Calculations on Ti3Co3Ge2Si (space group P-62m) with PET-OMat-S (machine-learned potential) yield a V/N of 13.5 Å³/atom.